Simulation summary

Within r2SCAN meta-GGA, orthorhombic NdIrIn₂ [Cmcm] is found to have an electron phonon coupling lambda of 0.53, a three lowest branches share of lambda of 30 %, a superconducting temperature without 4f moments of 0.88 K, a superconducting temperature anisotropic without 4f moments of 0.99 K, a superconducting temperature by McMillan's formula without 4f moments of 1.0 K and a superconducting temperature by Allen and Dynes formula without 4f moments of 1.0 K.
Within PBEsol + spin-orbit coupling, orthorhombic TaPt₃ [Pmmn] is found to have an electron phonon coupling lambda of 0.37, a three lowest branches share of lambda of 20 %, a superconducting temperature of 0.14 K, a superconducting temperature anisotropic of 0.16 K, a superconducting temperature by McMillan's formula of 0.16 K and a superconducting temperature by Allen and Dynes formula of 0.16 K.
monoclinic Sc₆As₅S [C2/m] was studied in r2SCAN meta-GGA, where its electron phonon coupling lambda equals 0.14, its three lowest branches share of lambda equals 5 %, its superconducting temperature equals 0.00 K, its superconducting temperature anisotropic equals 0.00 K, its Sommerfeld coefficient with phonon enhancement equals 5.9 mJ/(K² mol of formula units) and its states of both spins at Fermi level equals 0.18 per eV per atom.
hexagonal La₃NiPd₂Sn₃ [P6̄2m] was studied in PBEsol + spin-orbit coupling, where its electron phonon coupling lambda equals 0.14, its three lowest branches share of lambda equals 24 %, its superconducting temperature equals 0.00 K, its superconducting temperature anisotropic equals 0.00 K, its Sommerfeld coefficient with phonon enhancement equals 5.8 mJ/(K² mol of formula units) and its states of both spins at Fermi level equals 0.24 per eV per atom.